Computed values

Calculations on Y₅InN₆ (P2/m) with HSE06 hybrid DFT yield a shortest Y nearest-neighbour distance of 2.394 Å and a first-shell Y bond distance (max.) of 2.454 Å.
With r2SCAN meta-GGA, we obtain for ordered YAgSe₁.₅S₀.₅ (Cm) a shortest Y nearest-neighbour distance of 2.761 Å and a first-shell Y bond distance (max.) of 2.889 Å.